Computed values

[CCSD(T)//PBE0-D3(BJ)] gas-phase reaction [InH2Br]2 → 2 InH2Br (remark: not checked against measurements): heat of dissociation at 298 K = 122.4 kJ mol⁻¹